DFT results

tetragonal TiCr3Al2 (P4/mmm, No. 123) by r2SCAN meta-GGA (remark: doubtful) -> atomic volume 14.4 A^3/atom
tetragonal BaAl2Zn2 (I4/mmm, No. 139) by r2SCAN meta-GGA -> single-crystal elastic constant C33 79.79 GPa, single-crystal elastic constant C44 51.34 GPa, isotropically averaged Drude plasma energy 5.431 eV, unscreened plasma energy in the basal plane 5.840 eV, Drude ħω_p (c-axis component) 4.503 eV, mean ρ0 × λ over crystal directions 13.73 10⁻¹⁶ Ω m²
Ga4AlSb5 (Imm2) by PET-OMat-S (machine-learned potential) -> Voigt–Reuss–Hill shear modulus 29.66 GPa, polycrystalline Young's modulus (Hill) 73.38 GPa, Voigt-Reuss-Hill Poisson ratio ν_VRH 0.237, calculated Vickers hardness (empirical relation) 4.478 GPa, vL (polycrystal) 4.127 km s⁻¹, transverse wave speed cT in a polycrystalline solid 2.423 km s⁻¹
orthorhombic Nb4Mo3Pt (Pmmm, No. 47), biaxially strained by +3% in the (001) plane by DFT (PBEsol) -> atomic volume 16.8 A^3/atom